Simulation summary

Crystal, Symmetry, Method, Result
VCoNiZn, "P4mm, #99", r2SCAN meta-GGA, mean Bader charge (V) 1.03 e; mean Bader charge (Co) -0.53 e; mean Bader charge (Ni) -0.60 e; mean Bader charge (Zn) 0.10 e
Ag2NpO4, "C2/m, #12", r2SCAN+U, mean Bader charge (Ag) 0.68 e; mean Bader charge (Np) 2.80 e; mean Bader charge (O) -1.04 e
Mg2NiCu, P4/mmm, r2SCAN meta-GGA, mean Bader charge (Mg) 1.56 e; mean Bader charge (Ni) -1.70 e; mean Bader charge (Cu) -1.41 e
YBiOSe2, P4/nmm, r2SCAN+rVV10, mean Bader charge (Y) 2.17 e; mean Bader charge (Bi) 1.11 e; mean Bader charge (O) -1.42 e; mean Bader charge (Se) -0.93 e
Fe3Cr2Sb(PO4)6, P1, r2SCAN+U, mean Bader charge (Fe) 2.06 e; mean Bader charge (Cr) 1.61 e; mean Bader charge (Sb) 3.24 e; mean Bader charge (P) 3.90 e; mean Bader charge (O) -1.50 e
Nb2Pt9Ag, P4/mmm, r2SCAN meta-GGA, mean Bader charge (Nb) 1.75 e; mean Bader charge (Pt) -0.42 e; mean Bader charge (Ag) 0.27 e
YbBr2, "Pbcn, #60", r2SCAN+rVV10, mean Bader charge (Yb) 1.55 e; mean Bader charge (Br) -0.78 e
V2O4F, "Cc, #9", r2SCAN+U, mean Bader charge (V) 2.28 e; mean Bader charge (O) -0.97 e; mean Bader charge (F) -0.68 e
KNa2Ni2O4, "P2_1/c, #14", r2SCAN+U, mean Bader charge (K) 0.82 e; mean Bader charge (Na) 0.87 e; mean Bader charge (Ni) 1.07 e; mean Bader charge (O) -1.18 e
Ni2PtCu, "Cmmm, #65", r2SCAN meta-GGA, mean Bader charge (Ni) 0.20 e; mean Bader charge (Pt) -0.58 e; mean Bader charge (Cu) 0.17 e
Mg5Ge2Bi2, Cmce, r2SCAN meta-GGA, mean Bader charge (Mg) 1.55 e; mean Bader charge (Ge) -2.23 e; mean Bader charge (Bi) -1.63 e
Ba6AuO2, "C2/c, #15", r2SCAN+rVV10, mean Bader charge (Ba) 0.81 e; mean Bader charge (Au) -1.85 e; mean Bader charge (O) -1.50 e
Li2Sb, "P-62c, #190", r2SCAN meta-GGA, mean Bader charge (Li) 0.87 e; mean Bader charge (Sb) -1.74 e
NaCl-type MnN, -, r2SCAN meta-GGA, mean Bader charge (Mn) 1.54 e; mean Bader charge (N) -1.54 e
ScMnRhPt, "F-43m, #216", r2SCAN meta-GGA, mean Bader charge (Sc) 1.65 e; mean Bader charge (Mn) 0.82 e; mean Bader charge (Rh) -0.94 e; mean Bader charge (Pt) -1.52 e
CaNbSbO6, "P-31c, #163", r2SCAN meta-GGA, mean Bader charge (Ca) 1.69 e; mean Bader charge (Nb) 2.88 e; mean Bader charge (Sb) 3.07 e; mean Bader charge (O) -1.27 e
LiSrHoSe3, C2/m, r2SCAN+rVV10, mean Bader charge (Li) 0.89 e; mean Bader charge (Sr) 1.52 e; mean Bader charge (Ho) 1.89 e; mean Bader charge (Se) -1.43 e
Ba2Pt3, "Cmce, #64", r2SCAN meta-GGA, mean Bader charge (Ba) 1.26 e; mean Bader charge (Pt) -0.84 e
NiCoMnS3, "P2_1/m, #11", r2SCAN+rVV10, mean Bader charge (Ni) 0.43 e; mean Bader charge (Co) 0.65 e; mean Bader charge (Mn) 1.14 e; mean Bader charge (S) -0.74 e
TaPd4In, "C2/m, #12", r2SCAN meta-GGA, mean Bader charge (Ta) 1.43 e; mean Bader charge (Pd) -0.53 e; mean Bader charge (In) 0.69 e
SrPd2Si2, "Fddd, #70", r2SCAN meta-GGA, mean Bader charge (Sr) 1.43 e; mean Bader charge (Pd) -0.92 e; mean Bader charge (Si) 0.21 e
V4AuGeC2, "P-6m2, #187", r2SCAN meta-GGA, mean Bader charge (V) 1.31 e; mean Bader charge (Au) -0.86 e; mean Bader charge (Ge) -0.78 e; mean Bader charge (C) -1.81 e
Ca5Sn, "Cmmm, #65", r2SCAN meta-GGA, mean Bader charge (Ca) 0.58 e; mean Bader charge (Sn) -2.75 e
Ag2GaS3, Imm2, r2SCAN meta-GGA, mean Bader charge (Ag) 0.49 e; mean Bader charge (Ga) 1.31 e; mean Bader charge (S) -0.76 e